Ge1 La1 Mg2 Sn1 in I4mm | PET-MAD-S 1.6 (machine-learned potential) (remark: without LO-TO splitting) | highest-frequency Γ mode without LO–TO splitting 278 1/cm
HgP2 in P43212, (001) surface, 19.6 Å film | HISS | calculated minimum direct band gap 2.427 eV
Ga2 Ni1 Y1 in Cmcm | PBEsol+DMFT | highest long-lived on-site d-electron moment in the paramagnetic (PM) phase 0.034 μ_B | largest instantaneous d-electron local moment 1.010 μ_B | QP mass enhancement 1.073
TiTa2Te4 in C2/m, (110) surface, 10.4 Å film | r²SCAN (remark: doubtful: it includes the strain energy of another functional's geometry) | surface energy 0.6 J/m²
S2 Sb1, Bi_S (next to 1 Sb) in a sheet, 1 in 20 | MACE-MPA-0 (machine-learned potential) | ΔE_sub 0.9 eV
Mg2Ir5AlB2 in P4/mbm, neutral Ir vacancy (14-fold site), 40-atom cell, from the pure elements | r²SCAN | ΔE_f 2.1 eV
ordered AlAs0.5Sb0.5 in P3m1 | LDA | calculated minimum direct band gap 0.439 eV
Ba4 C2 Cu1 Na1 O10 in I-42m, Ba_i⁰, 36-atom cell, from the pure elements | MS-B86bl (remark: doubtful: it includes the strain energy of another functional's geometry) | ΔE_f 3.0 eV
La2Pd2Ge in P4/mbm, (101) surface, 10.6 Å film | vdW-DF3-opt1 | workfunction 3.2 eV
Au3 La2 Pd2 in C2/m | r²SCAN+SOC | volume per atom 22 A^3/atom
Hf2ZnC in P63/mmc, (10-10) surface, 14.0 Å film | r²SCAN | mean nearest-neighbour distance 2.347 angstrom | slab thickness between the outermost nuclei 12.34 angstrom | minimum interatomic distance 2.197 angstrom
Al3 Ga3 In2 Sb8 in P1, Ga_In⁰ (site 1 of 2), 32-atom cell | SCAN | calculated energy separation between the highest filled and lowest empty states 0.181 eV
Ir4 Mo5 Ni2 W1 in Cm | HSE06 (remark: doubtful: it includes the strain energy of another functional's geometry) | E_form 0.0 eV/atom
Cr1 V3 in C2/m | HSE06 | volume per atom 13 A^3/atom
Hf2 Ir1 Mn1 in Fm-3m, V_Mn⁰, 32-atom cell, from the pure elements | r²SCAN | ΔE_f 0.3 eV
Al1 Fe1 Mn2 in F-43m | BEEF-vdW (remark: doubtful: a reported test of magnetic order or of stability may not show what is said of it) | maximum spin magnetic moment on a single atom 3.013 μ_B
Al1 Ga3 Pd2 Sc3 in P-6 | PBEsol | volume per atom 17 A^3/atom
Ag1 Cu2 Y3 in P4/mmm | PBEsol | C33 117.4 GPa | C44 38.25 GPa | Hill-averaged Poisson ratio 0.303 | polycrystalline longitudinal sound velocity 4.306 km s⁻¹ | polycrystalline shear wave velocity 2.288 km s⁻¹ | Debye temperature Θ_D from the average sound velocity 275.7 K
Ir1 Ni1 Y2 in Fm-3m, V_Ni⁰, 32-atom cell, from the pure elements | r²SCAN+rVV10 | ΔE_f 0.1 eV
B7 C1 La1 in P-6m2 | PBEsol | calculated E_gap 0.0 eV
Si1 Ta1 in P2_13, (0 0 1) surface plane, 10.0 Å film | PET-OMat-S (machine-learned potential) | surface energy 2.1 J/m²
Ga1 La1 Pd4 in Cmmm, Zn_Ga, 1 in 6 | HSE06 | ΔE_sub 0.6 eV
As2 Pd8 Pt1 in C2/m, (1 1 0) surface plane, 7.7 Å film | r²SCAN+SOC | calculated E_gap 0.0 eV
RuSn2 in I4/mcm, Rh substituting for Ru, 1 in 8 | HSE06 | ΔE_sub -1.1 eV